crystal & space group & theory & result \\
\hline
orthorhombic Y2RuIrGa4 & Amm2, No. 38 & DFT (r2SCAN) & ε2 at 0.5 eV excluding the intraband (Drude) term 62; ε2 at 0.75 eV excluding the intraband (Drude) term 40; ε2 at 1 eV excluding the intraband (Drude) term 33; ε2 at 1.25 eV excluding the intraband (Drude) term 27; ε2 at 1.5 eV excluding the intraband (Drude) term 16; ε2 at 2 eV excluding the intraband (Drude) term 15 \\
triclinic RbPuGeSe4 & P-1, No. 2 & r2SCAN+rVV10 & energy separation between the spin-up and spin-down valence band maxima 0.52 eV; E_CBM(opposite spin) − E_CBM 0.74 eV \\
monoclinic Cr3CoP4 & Pm, No. 6 & DFT (r2SCAN) & elastic tensor component C44 70.5 GPa; elastic tensor component C55 133 GPa; elastic tensor component C66 120 GPa; elastic tensor component C15 7.9 GPa; elastic tensor component C25 -9.2 GPa; elastic tensor component C35 -0.2 GPa \\
tetragonal Hf4VIn3 & P4/mmm, No. 123 & DFT (r2SCAN) & In 5p electron count per atom (filled states) 2.3; occupied In 5p band centre relative to EF -3.12 eV \\